Formula & Symmetry & System & Functional & Remark & Result \\
\hline
SiMe2(NMe2)2 adsorbed on chlorinated monoclinic HfO2(-111), with 2.3 terminal Cl and 6.9 bridging Cl per nm² & - & coverage 0.76 per nm², intact & ωB97M-V//r²SCAN+rVV10 & not checked against measurements & adsorption energy (negative if bound) -0.61 eV \\
HfN & Fm-3m & interstitial He, most stable site, He next to 4 N and 4 Hf, He taken from He gas & r2SCAN meta-GGA & not checked against measurements & solution energy E$_{sol}$ excluding zero-point energy 4.35 eV; ZPE-corrected solution energy 4.49 eV \\
Ru & P6$_3$/mmc, no. 194 & cleavage along a (0001) plane doped with Cu at Ru sites, Γ_Cu = 5.26 nm⁻² (1 per 3 primitive 2D cells), cell charge q = 0, cleaved between atomic planes spaced by 2.13 Å & RPBE on rescaled r²SCAN geometries & not checked against measurements & relaxed work of separation W$_{sep}$ (both surfaces combined) 4.15 J/m² \\
Si–N bond rupture upon H$_3$PO$_4$ attack on the silicon nitride model compound SiF$_3$-NH$_2$ in aqueous media & - & 3 additional explicit water molecules, 1 M etchant, associative mechanism & LC-ωPBE-D3(BJ)/SMD//B3LYP-D4 & this method missed its lab check & Gibbs free energy at 25 °C of adduct intermediate Int1 referenced to the infinitely separated reactants 12.7 kJ/mol \\
wurtzite GaN & - & Be–F defect pair (Be$_{Ga}$–F$_{i}$), charge 0, atom: N with 1 F at 1.54 Å and 3 Ga at 1.94 to 2.00 Å, 1.5 Å from the defect & r²SCAN ΔSCF & such values missed their lab check; less sure, as charge may have moved towards the hole & E$_B$(N 1s) − E$_B$(N 1s, perfect crystal) 1.89 eV; screening contribution to the N 1s binding-energy shift with respect to the pristine crystal -0.28 eV \\
the reaction SiF3CH3* → CH3* + SiF3* on Si/Ti-terminated C54-TiSi2(131) (axes a < b < c) & - & - & rev-vdW-DF2 & this method missed its lab check; DFT didn't follow the whole path & activation energy (E$_a$) relative to the adsorbed reactant state 1.04 eV; E$_{TS}$ relative to the gas-phase reactant 0.26 eV \\
γ-InSe in space group R3m with P on 6.25% of its Se sites, N(P) = 1.1×10²¹ cm⁻³ & - & bulk layered crystal, periodic neutral dopants, site beside 3 In (lower half of its layer, along z), undoped r2SCAN+rVV10 lattice, site symmetry 3m, no SOC & TASK on r²SCAN+rVV10 geometries & not checked against measurements; another form is close in energy, and other methods may prefer it & number of valence-band holes per acceptor 1 \\
wurtzite ZnO co-doped with Li (16.7% of cation sites) and In (16.7% of cation sites) & - & zero stress, single Zn$_{32}$Li$_8$In$_8$O$_{48}$ SQS, homogeneous polarization switching via the nonpolar h-BN-like phase & r2SCAN meta-GGA & the same calculation in r2SCAN+rVV10 missed its lab check; real films switch at far lower fields & homogeneous-switching coercive field from the path's steepest slope, forward 8.4 MV/cm; intrinsic E$_c$ from the steepest slope of the path (backward) 7.4 MV/cm \\